We ran r²SCAN on orthorhombic ZrAuB (Cmcm) (remark: metallic, and in good metals electrons carry most of the heat) and found that its K/μ is 1.73, its longitudinal elastic wave velocity (v$_{l}$) is 5.40 km/s, its shear-wave speed c$_{s}$ is 3.08 km/s, its v$_{m}$ is 3.43 km/s, its Debye temperature is 419 K and its minimum lattice thermal conductivity κ$_{min}$ is 1.1 W/mK.
When LaSnS (P4/nmm) is calculated with r2SCAN+rVV10, the Re ε$_{r}$ at 633 nm wavelength is 3.3 and the ε$_{2}$ at 633 nm is 4.8.
We ran r²SCAN on tetragonal MnPd$_{4}$PtAs (P4/mmm) and found that its average volume per atom is 15.6 Å^3/atom.
When Sc6RhAg5 (Cmmm) is calculated with r²SCAN, the plasma frequency ω$_{p}$ is 4.34 eV, the Fermi velocity v$_{F}$ (rms) is 4.51 ×10⁵ m/s, the resistivity–mean free path product (ρλ) is 12.6 ×10⁻¹⁶ Ω m², the lowest plasma frequency ω$_{p}$ is 3.78 eV, the max. plasma freq. is 4.95 eV and the resistivity × MFP along the best axis is 10.2 ×10⁻¹⁶ Ω m².
We ran r2SCAN+rVV10 on monoclinic Ba$_{3}$Cu$_{2}$Sb$_{4}$ (C2/m) and found that its Ba-5d N(E$_{F}$) per eV per Ba atom is 0.009, its Cu-3d N(E$_{F}$) per eV per Cu atom is 0.003, its Sb-5s N(E$_{F}$) per eV per Sb atom is 0.001 and its Sb-5p N(E$_{F}$) per eV per Sb atom is 0.010.
When SrZn11Al (C2/m) is calculated with r²SCAN (remark: metallic, and in good metals electrons carry most of the heat), the K/μ is 1.40, the longitudinal elastic wave velocity (v$_{l}$) is 4.73 km/s, the shear-wave speed c$_{s}$ is 2.86 km/s, the v$_{m}$ is 3.16 km/s, the Debye temperature is 373 K and the minimum lattice thermal conductivity κ$_{min}$ is 0.91 W/mK.
When Cu3MoO5(SO4) (Pnma) is calculated with r2SCAN+U, the average volume per atom is 12.2 Å^3/atom.
When orthorhombic NaLaP$_{2}$O$_{7}$ (Pnma) is calculated with r2SCAN shifted to the HSE06 gap, the E$_{onset}$ (direct absorption, α = 1/μm) is 7.22 eV, the calculated blueshift of the absorption onset from the bandgap is 0.08 eV, the E$_{onset}$ (direct absorption, α = 10/μm) is 7.57 eV, the direct-transition absorption coefficient α(589 nm) is 0.00 per μm and the ideal solar conversion efficiency of a 0.5 micron thick PV cell without phonon-assisted absorption is 0.0 %.
We ran r²SCAN on orthorhombic Sr$_{2}$In$_{3}$ (Cmce) and found that its Sr-4d N(E$_{F}$) per eV per Sr atom is 0.48, its In-5s N(E$_{F}$) per eV per In atom is 0.046 and its In-5p N(E$_{F}$) per eV per In atom is 0.42.
When monoclinic WCoP (P2$_{1}$/m) is calculated with r²SCAN, the plasma frequency ω$_{p}$ is 1.84 eV, the Fermi velocity v$_{F}$ (rms) is 2.01 ×10⁵ m/s, the resistivity–mean free path product (ρλ) is 31.7 ×10⁻¹⁶ Ω m², the lowest plasma frequency ω$_{p}$ is 1.44 eV, the max. plasma freq. is 2.39 eV and the resistivity × MFP along the best axis is 19.7 ×10⁻¹⁶ Ω m².
We ran r²SCAN on tetragonal SrPdZnSn$_{2}$ (P4/nmm) and found that its unscreened Drude plasma frequency ħω_p is 4.95 eV, its minimum Drude plasma frequency over polarization directions is 3.73 eV, its energy of the lowest-lying plasmon is 11.99 eV, its plasmonic FOM (−Re ε/Im ε) at 633 nm is 0.41, its solar absorptance α$_{s}$ (opaque) is 39 % and its luminous transmittance of a 10 nm thick film is 38 %.
When orthorhombic Mg$_{2}$MnN$_{3}$ (Cmc2$_{1}$) is calculated with r²SCAN, the Mn quadrupolar coupling constant C$_{Q}$ (absolute value) is 21.2 MHz and the frequency of the uppermost Mn NQR line is 6.27 MHz.
When monoclinic Na$_{2}$Mn(NH$_{2}$)$_{4}$ (P2$_{1}$/c) is calculated with r²SCAN, the stiffness coefficient c$_{46}$ is 0.1 GPa.
When triclinic RaSi$_{7}$P$_{10}$ (P1) is calculated with r²SCAN, the avg. Bader vol. (Ra) is 30.3 Å³, the avg. Bader vol. (Si) is 9.0 Å³ and the avg. Bader vol. (P) is 28.4 Å³.
We ran r²SCAN on La3NiPt2ZnSn2 (Amm2) and found that its hyperbolic spectral bandwidth Δ(ħω) is 0.00 eV and its average imaginary part of the interband relative permittivity (800–2500 nm) is 33.
We ran r2SCAN shifted to the HSE06 gap on Na2MgSi5O12 (P2/c) and found that its E$_{onset}$ (direct absorption, α = 1/μm) is 7.19 eV, its calculated blueshift of the absorption onset from the bandgap is 0.18 eV, its E$_{onset}$ (direct absorption, α = 10/μm) is 8.61 eV, its direct-transition absorption coefficient α(589 nm) is 0.00 per μm and its ideal solar conversion efficiency of a 0.5 micron thick PV cell without phonon-assisted absorption is 0.0 %.
When monoclinic ordered VI$_{1.5}$Br$_{0.5}$ (C2/m) is calculated with r2SCAN+U+rVV10, the EFG V$_{zz}$ (Br) is -6.12 ×10²¹ V/m², the asymmetry parameter of the electric field gradient at Br is 0.56, the Br quadrupolar coupling constant C$_{Q}$ (absolute value) is 45.7 MHz and the frequency of the uppermost Br NQR line is 24.0 MHz.
When cubic La$_{2}$CdIn (Fm$\bar{3}$m) is calculated with r²SCAN, the net magnetization is 0.082 T and the degree of spin polarisation at the Fermi energy is -7 %.
We ran r²SCAN on rhombohedral Hf$_{4}$MoC$_{3}$N$_{2}$ (R$\bar{3}$m) and found that its N(E$_{F}$) with SOC is 0.22 per eV per atom.
We ran r²SCAN on SrTaF6 (R-3m) and found that its formation energy per atom is -3.62 eV/atom.
We ran r²SCAN on Ba2CaCu2HgO6 (P4/mmm) and found that its K/μ is 2.60, its longitudinal elastic wave velocity (v$_{l}$) is 4.55 km/s, its shear-wave speed c$_{s}$ is 2.29 km/s, its v$_{m}$ is 2.57 km/s, its Debye temperature is 304 K and its minimum lattice thermal conductivity κ$_{min}$ is 0.80 W/mK.
We ran r²SCAN on cubic Ni$_{3}$VTe$_{4}$ (P$\bar{4}$3m) and found that its Ni-projected spin moment magnitude from a calculation with spin-orbit coupling is 0.33 Bohr magnetons, its V-projected spin moment magnitude from a calculation with spin-orbit coupling is 1.04 Bohr magnetons and its total spin moment (SOC included) is 2.25 μB per formula unit.
When monoclinic Ag$_{5}$AuSn (C2/c) is calculated with r²SCAN, the avg. Bader vol. (Ag) is 17.7 Å³, the avg. Bader vol. (Au) is 21.5 Å³ and the avg. Bader vol. (Sn) is 21.4 Å³.
We ran r2SCAN+rVV10 on trigonal CaCO$_{3}$·H$_{2}$O (P3$_{1}$) and found that its stiffness coefficient c$_{15}$ is 1.9 GPa.